Sc₂SiGeO₇ (Imma) was studied in SevenNet-l3i5 (machine-learned potential) (remark: doubtful: the cell and its end members may not have kept one structure), where its energy of mixing ΔE_mix (reference states: Sc₂Si₂O₇ and Sc₂Ge₂O₇, both in space group Fd3̄m) equals 1.560 meV per atom.